When Zr5NbC2N4 in P-6m2 is calculated with HSE, the theoretical band gap is 0.0 eV.
When phosphorus(III) fluoride in Ama2, orthorhombic (at 2 GPa) is calculated with LDA, the theoretical band gap is 5.5 eV.
We ran HSE on LiIBr2 in P6_3/mmc, hexagonal and found that its theoretical band gap is 1.9 eV.
When PdPtBr6 in R-3, rhombohedral (on the lattice of NiPtBr6) is calculated with HSE (remark: doubtful: a missing or small moment may come from starting with too little spin, or none), the theoretical band gap is 0.0 eV.
We ran GGA-PBEsol on Rb4CdP2 in R-3m, rhombohedral and found that its theoretical band gap is 0.7 eV.
When ScBiSbInO6 in R3, rhombohedral (at 2 GPa) is calculated with GGA-PBEsol, the theoretical band gap is 2.6 eV.
We ran HSE on CdHgZn4Te6 in P3m1, trigonal and found that its theoretical band gap is 1.2 eV.
When Mg3ZnSe4 in R-3m, rhombohedral (at 10 GPa) is calculated with HSE, the theoretical band gap is 1.9 eV.
We ran GGA-PBEsol on HfSeH2 in R3m, rhombohedral (-2.25% biaxial strain in the (0001) plane, other dimensions held) (remark: doubtful: the gap is so narrow that the bands may be crossed or inverted) and found that its theoretical band gap is 0.0 eV.
When AgBSSe in I2_12_12_1, orthorhombic is calculated with HSE, the theoretical band gap is 2.7 eV.
We ran HSE on BaSrTe2 in R3m, rhombohedral (on the lattice of BaCaTe2) and found that its theoretical band gap is 2.3 eV.
When Sn4S2SeTe in R3m, rhombohedral (on the lattice of Pb4S2SeTe) is calculated with GGA-PBEsol, the theoretical band gap is 0.2 eV.
When CsKRb2Li4Te4 in I4mm, tetragonal is calculated with GW (G0W0@r²SCAN), the theoretical band gap is 3.9 eV.
When CuZn6 in Fm-3m, cubic is calculated with HSE, the theoretical band gap is 0.0 eV.
When Ca4PbTe5 in I4/mmm is calculated with r²SCAN+rVV10, the theoretical band gap is 1.6 eV.
We ran HSE on TiIrCoAl in F-43m, cubic (at 16 GPa) and found that its theoretical band gap is 0.0 eV.